First-principles data

LDA predicts that As1 S1 Sc2 (C2/m, #12) has a density of states within about 0.4 eV of the Fermi level of 0.419 states/eV per atom.